With OFR2, we obtain for gold incorporated on the cadmium sublattice (site 4 of 4) in ordered Cd0.8Zn0.2S0.8Te0.2 (R3m, no. 160) (1 out of 16) (remark: doubtful) a M_tot per cell of 0.212 μB and a maximum spin magnetic moment on a single atom of 0.021 μB.
Calculations on carbon incorporated on the oxygen sublattice (6-fold site) in BZO (BaZrO3) (I4/mcm, no. 140) (16.7% C-doped) with WC yield a M_tot per cell of 1.999 μB and a maximum spin magnetic moment on a single atom of 1.206 μB.
With r2SCAN+D3(BJ), we obtain for a neutral missing phosphorus atom in CaP2O4H4 (C2/c, no. 15) (44-atom supercell) a M_tot per cell of 1 μB and a maximum spin magnetic moment on a single atom of 0.139 μB.
With OFR2, we obtain for neutral antisite chlorine on the nitrogen sublattice in NiRbC2N2Cl (I4/mmm, no. 139) (28-atom supercell) a M_tot per cell of 4 μB and a maximum spin magnetic moment on a single atom of 1.523 μB.
Calculations on neutral antisite carbon on the nitrogen sublattice in a sheet of CuNiC4N4 (20-atom supercell) with MS-B86bl yield a M_tot per cell of 1 μB and a maximum spin magnetic moment on a single atom of 0.674 μB.
With r²SCAN, we obtain for gadolinium incorporated on the barium sublattice in NaCl-type barium monoxide (1 out of 16) (remark: doubtful) a M_tot per cell of 7.777 μB and a maximum spin magnetic moment on a single atom of 6.956 μB.
Calculations on gold incorporated on the titanium sublattice in anatase titania (1 out of 10) with HLE17 yield a M_tot per cell of 1 μB and a maximum spin magnetic moment on a single atom of 0.342 μB.
Calculations on chlorine incorporated on the fluorine sublattice in LiSrCuF6 (lithium strontium copper fluoride) (P312, no. 149) (1 out of 18) with GGA-PBEsol yield a M_tot per cell of 6 μB and a maximum spin magnetic moment on a single atom of 1.128 μB.